Calculated properties

Formula  Symmetry  Theory  Result  experimental value
Y2CrO6  I-42m  r2SCAN  crystal density 4.45 g/cc; decomposition energy (negative if stable) 8 meV per atom; crystal binding energy relative to isolated atoms 6.20 eV/atom  -
NaCl-type CeO  -  r²SCAN+rVV10  crystal density 8.36 g/cc; decomposition energy (negative if stable) -60 meV per atom; crystal binding energy relative to isolated atoms 6.73 eV/atom; Fermi-level density of states 0.64 per eV per atom  density 7.9 g/cm³
InPdCa  Pnma  r2SCAN  crystal density 6.39 g/cc; decomposition energy (negative if stable) -26 meV per atom; crystal binding energy relative to isolated atoms 3.63 eV/atom; Fermi-level density of states 0.44 per eV per atom  -
K<sub>2</sub>La<sub>2</sub>O<sub>7</sub>B<sub>2</sub>  P2<sub>1</sub>/c  r2SCAN  crystal density 4.41 g/cc; decomposition energy (negative if stable) -32 meV per atom; crystal binding energy relative to isolated atoms 6.22 eV/atom  -
HfNi5  F-43m  r²SCAN+rVV10  crystal density 10.93 g/cc; decomposition energy (negative if stable) 22 meV per atom; crystal binding energy relative to isolated atoms 5.52 eV/atom; Fermi-level density of states 0.72 per eV per atom  -
BaPbB<sub>2</sub>O<sub>6</sub>  R-3  r2SCAN  crystal density 5.59 g/cc; decomposition energy (negative if stable) -8 meV per atom; crystal binding energy relative to isolated atoms 5.75 eV/atom  -
Cd<sub>5</sub>OS<sub>4</sub>  I-4  r2SCAN  crystal density 5.06 g/cc; decomposition energy (negative if stable) 39 meV per atom; crystal binding energy relative to isolated atoms 2.86 eV/atom  -
Nb<sub>2</sub>BS MAX phase  -  r2SCAN  crystal density 6.68 g/cc; decomposition energy (negative if stable) -12 meV per atom; crystal binding energy relative to isolated atoms 6.52 eV/atom; Fermi-level density of states 0.32 per eV per atom  -
Cr<sub>2</sub>MgS<sub>4</sub>  C2/m  r2SCAN  crystal density 3.42 g/cc; decomposition energy (negative if stable) 19 meV per atom; crystal binding energy relative to isolated atoms 4.16 eV/atom  -
Cu2ZrSeS2  C2/m  r2SCAN  crystal density 4.96 g/cc; decomposition energy (negative if stable) 2 meV per atom; crystal binding energy relative to isolated atoms 4.64 eV/atom  -
AgGaO2  Pna21  r2SCAN  crystal density 6.39 g/cc; decomposition energy (negative if stable) 89 meV per atom; crystal binding energy relative to isolated atoms 4.18 eV/atom  -
double perovskite WCuSr<sub>2</sub>O<sub>6</sub>  -  r²SCAN+U  crystal density 6.92 g/cc; decomposition energy (negative if stable) 9 meV per atom  -
Sc3Ni4Si4  Immm  r2SCAN  crystal density 5.16 g/cc; decomposition energy (negative if stable) -1 meV per atom; crystal binding energy relative to isolated atoms 5.34 eV/atom; Fermi-level density of states 0.42 per eV per atom  -
K4ThO4  P-1  r2SCAN  crystal density 3.68 g/cc; decomposition energy (negative if stable) 89 meV per atom; crystal binding energy relative to isolated atoms 4.48 eV/atom  -
GaPtSr<sub>2</sub>  R3m  vdW-DF-cx  crystal density 5.61 g/cc; decomposition energy (negative if stable) 33 meV per atom; Fermi-level density of states 0.88 per eV per atom  -
Sn<sub>2</sub>Mo  P6<sub>2</sub>22  r²SCAN+rVV10  crystal density 8.96 g/cc; decomposition energy (negative if stable) 13 meV per atom; crystal binding energy relative to isolated atoms 4.30 eV/atom; Fermi-level density of states 0.39 per eV per atom  -